| Formula | Space group | System | Theory | Remark | E_surf [J m-2] |
|---|---|---|---|---|---|
| Rb4GaI5 | I4 | (110) face, d_slab = 15.9 Å | LDA | doubtful: it includes the strain energy of another functional's geometry | 0.23 |
| TaNb4Se2S2 | C2/m | (001) surface, 20.8 Å film | r²SCAN | - | 0.76 |
| SrCa3Ge2 | Pmc21 | (110) face, d_slab = 12.8 Å | GGA-PBEsol | - | 0.77 |
| NiTaO4 | I41md | (110) face, d_slab = 11.6 Å | SOGGA | doubtful: it includes the strain energy of another functional's geometry | 1.00 |